Formula  Space group  System  Functional  Remark  Result
GaB2PAs2  P3m1  -  r²SCAN  -  hole eff. mass (directional harmonic avg.) 0.242 m_e
rhombohedral ScBi2FeO6  R3  +3% equibiaxial strain in (0001)  revPBE  -  hole eff. mass (directional harmonic avg.) 3.372 m_e; largest atomic spin magnetic moment 3.906 μ_B
monoclinic CdMnTe2  Cm  +1.5% shear, axes [100] and [010]  vdW-DF2  doubtful  hole eff. mass (directional harmonic avg.) 0.317 m_e
SnCaHf2O6  Amm2  -  r²SCAN  -  hole eff. mass (directional harmonic avg.) 1.612 m_e
monoclinic Ga2AlAs3  Cm  -  PBE+SOC  -  hole eff. mass (directional harmonic avg.) 0.115 m_e
GeCP2H5I3  Amm2  on the lattice of SnCP2H5I3  GGA-PBE  -  hole eff. mass (directional harmonic avg.) 0.913 m_e
In3GaO6  R3  -  GGA-PBE  doubtful  hole eff. mass (directional harmonic avg.) 1.752 m_e
rhombohedral ordered AlP0.6As0.4  R3m  in the unit cell of Ga5P3As2  r²SCAN  -  hole eff. mass (directional harmonic avg.) 0.383 m_e
rhombohedral YSc3O6  R3  uniaxially strained by +1.6% along [0001]  GGA-PBEsol  doubtful  hole eff. mass (directional harmonic avg.) 1.152 m_e
monoclinic GaAl2As2P  Cm  uniaxially strained by +1.2% along [100]  GGA-PBE  -  hole eff. mass (directional harmonic avg.) 0.214 m_e; energy difference ΔE with respect to the unstrained lattice 1.261 meV/atom; σ (uniaxial, tension positive) 1.486 GPa
orthorhombic In2AlN3  Immm  -  WC  -  hole eff. mass (directional harmonic avg.) 0.524 m_e
BaLiTeF  P4/nmm  -  PW91  -  hole eff. mass (directional harmonic avg.) 0.636 m_e
rhombohedral ordered Sc0.5In0.5N  R-3m  -  GGA-PBEsol  -  hole eff. mass (directional harmonic avg.) 0.400 m_e; GH 110.1 GPa; Young's modulus (Voigt–Reuss–Hill average) 277.9 GPa; elastic tensor component C11 385.2 GPa; elastic tensor component C12 112.9 GPa
rhombohedral ordered AlP0.5As0.5  R3m  -  r²SCAN  -  hole eff. mass (directional harmonic avg.) 0.301 m_e
TiGeO4  Pmmm  +1% uniaxial strain along [100]  WC  -  hole eff. mass (directional harmonic avg.) 1.827 m_e
CdZnTe2  R3m  +3.38% shear strain between [1-100] and [11-20]  revPBE+D3(BJ)  -  hole eff. mass (directional harmonic avg.) 0.184 m_e; energy difference ΔE with respect to the unstrained lattice 2.055 meV/atom; shear stress τ 0.625 GPa